DFT results

VPt₃Zn₂ (110) (P4/mmm), film 7.8 angstroms in thickness
functional: LDA
remark: doubtful: it includes the strain energy of another functional's geometry
surface energy per unit area: 2.78 J/m2

Ta2WS5Se (Cm), N substituting for S (site 3 of 3), 1 in 20
functional: HSE06+D3(BJ)
N(E) within ~0.4 eV of EF: 0.286 states/eV per atom

MgHg₂Zn₂Te₅ (Cm), neutral vacancy on the zinc sublattice (VZn) (site 2 of 2), 30 atoms per supercell, pure elements as reference
functional: LDA
remark: doubtful: it includes the strain energy of another functional's geometry
ΔEf: 2.12 eV

cristobalite-type germanium dioxide (P4₁2₁2), cobalt replacing germanium (CoGe), 1 out of 8
functional: r2SCAN+rVV10
total spin moment per cell: 5 Bohr magnetons
largest local spin magnetic moment μ_spin: 3.138 Bohr magnetons

NbSn₂ (100) (I4/mmm), film 9.1 angstroms in thickness
functional: r²SCAN
mean nearest-neighbour distance: 2.922 angstrom
separation of the film's two opposite outermost atomic planes: 7.498 angstrom
shortest interatomic distance: 2.837 angstrom

Co₇Ni₂Cu (P3m1)
functional: r²SCAN
formation energy from the elements: 0.00 eV per atom

U₂Co₃Ge (P6₃/mmc)
functional: AM05
remark: doubtful
volume: 13.9 Å³/atom

K2PtCl6-type potassium hexachlorotitanate (111), film 11.2 angstroms in thickness
functional: r2SCAN+rVV10
conduction band minimum below the vacuum level: 4.61 eV

Ti₃Ir₂Pt (P4/mmm)
functional: HSE06
N(E) within ~0.2 eV of EF: 0.647 states/eV per atom

Ru2Si, (010) film, about 8 Å thick, with W for the outermost Ru
functional: PBEsol
mean nearest-neighbour distance: 2.476 angstrom
distance between the outermost atomic planes: 6.663 angstrom
nearest-neighbour distance from a substitution site to the rest of the slab: 2.534 angstrom

CrGa2S4 (P-3m1), sheet, 1 layer
functional: rVV10
N(E) within ~0.2 eV of EF: 0.398 states/eV per atom
DOS spin polarization near EF: -20.80 %
largest local spin magnetic moment μ_spin: 2.207 Bohr magnetons
magnetocrystalline anisotropy energy (MAE, easy axis positive): -0.004 meV per atom
magnetocrystalline anisotropy constant times film thickness, K·t (positive for an easy axis): -0.040 mJ/m²
orbital moment of the most magnetic element: -0.013 Bohr magnetons

BaPdO₃ (10-10) (P6₃mc), film 19.6 angstroms in thickness
functional: MACE-MPA-0 (machine-learned potential)
surface energy per unit area: 0.50 J/m2

RhCo₂Ag (P3m1)
functional: r2SCAN+rVV10
N(E) within ~0.4 eV of EF: 0.779 states/eV per atom
DOS spin polarization near EF: -48.07 %
largest local spin magnetic moment μ_spin: 2.088 Bohr magnetons

Y₉Al₃N₂ (P-3m1), neutral vacancy on the aluminum sublattice (VAl) (site 2 of 2), 28-atom supercell
functional: r²SCAN
N(E) within ~0.4 eV of EF: 0.759 states/eV per atom

Y₂MnAuC (P4/mmm), boron replacing carbon (BC), 1 out of 6
functional: r²SCAN
unit-cell parameter a: 4.968 angstrom
c lattice constant: 3.923 angstrom
doped-site bond distance d_avg, averaged over the 2 nearest neighbours: 2.016 angstrom
ΔV/V (per-atom volumes): 1.161 %

CuBr2 (C2/m), sheet, 1 layer
functional: SevenNet-0 (machine-learned potential)
remark: doubtful: it includes the strain energy of another functional's geometry
formation energy from the elements: -0.41 eV per atom

thorium monoantimonide, (110)-oriented film, thickness ≈ 11 Å, Gd substituted for the outermost Th
functional: HISS
N(E) within ~0.2 eV of EF: 0.415 states/eV per atom
DOS spin polarization near EF: 24.88 %
largest local spin magnetic moment μ_spin: 7.213 Bohr magnetons

Si₆GeSn₅ (Cm)
functional: HSE06
N(E) within ~0.4 eV of EF: 0.062 states/eV per atom

Ga₂NP (P-4m2)
functional: r²SCAN
unit-cell parameter a: 3.555 angstrom
c lattice constant: 9.733 angstrom

Zr₂TiTe₆ (C2/m)
functional: rVV10
lowest zone-centre optic mode frequency (negative when imaginary): 48.35 cm⁻¹

BeCd4Te5 (Cm)
functional: HSE06
theoretical largest Eg near the Fermi energy: 1.789 eV
theoretical electronic gap between occupied and empty levels: 1.789 eV

Sc₆Ir₅ (Immm)
functional: AM05
remark: doubtful: it includes the strain energy of another functional's geometry
formation energy from the elements: -0.88 eV per atom

Zn₇Se₂Te₅ (Cm), bismuth replacing tellurium (BiTe) (site 1 of 5), 1 out of 15
functional: MACE-MPA-0 (machine-learned potential)
ΔE_sub: 1.50 eV

InBiS₂ (100) (P2₁/m), film 12.5 angstroms in thickness
functional: r²SCAN
mean nearest-neighbour distance: 2.597 angstrom
separation of the film's two opposite outermost atomic planes: 10.96 angstrom
shortest interatomic distance: 2.521 angstrom